DFT results

DFT-r2SCAN predicts that AgZnAsO₄ (No. 82) has a minimum As–O interatomic distance of 1.69 Å, a minimum Zn–O interatomic distance of 1.94 Å and a minimum Ag–O interatomic distance of 2.39 Å.